Q: What does r2SCAN meta-GGA give for fluorine incorporated in place of oxygen in the amorphous Ga$_2$O$_3$ network (remark: a learned potential made the glass; not checked against measurements; a lower hop is often missed; one hop doesn't show how mobile it is)?
A: The σ over sites of the minimum single-hop migration barrier, F at q = +1 is 0.65 eV.

Task: estimate the HISS result for interstitial O in amorphous In-Ga oxide (In:Ga = 2:1) (remark: a learned potential made the glass; not checked against measurements; it may sooner change its charge at most sites; a lower hop is often missed).
Answer: standard deviation over sites of the lowest single-hop barrier (charge 0, the O-O bond passes to another pair of O) 0.36 eV

Task: estimate the HSE06 (relaxed in HSE06) result for interstitial H in amorphous In-La-O with an In/La atomic ratio of 5/1 (remark: a learned potential made the glass; not checked against measurements).
Answer: SD over sites of the lowest one-hop proton transfer barrier to another O, charge state +1 0.31 eV and site-to-site standard deviation of the lowest H hopping barrier, metal-to-metal hops, q = -1 0.19 eV

Task: estimate the HSE06 hybrid DFT result for interstitial Cl in amorphous Ga-Zn-O with an Ga/Zn atomic ratio of 1/2 (remark: a learned potential made the glass; not checked against measurements; a lower hop is often missed; one hop doesn't show how mobile it is).
Answer: σ over sites of the minimum single-hop migration barrier, Cl at q = -1 0.38 eV

Q: What does HSE06 hybrid DFT give for O interstitial in 1:3:2 (In:Ga:Zn) amorphous In-Ga-Zn oxide (remark: a learned potential made the glass; not checked against measurements; it may sooner change its charge at some sites; a lower hop is often missed)?
A: The standard deviation over sites of the lowest single-hop barrier (charge -2, the spare oxide ion moves on) is 0.46 eV.

Task: estimate the HSE06 (relaxed in HSE06) result for H interstitial in 5:1:3 (In:Ga:Zn) amorphous In-Ga-Zn oxide (remark: a learned potential made the glass; not checked against measurements).
Answer: SD over sites of the lowest one-hop proton transfer barrier to another O, charge state +1 0.23 eV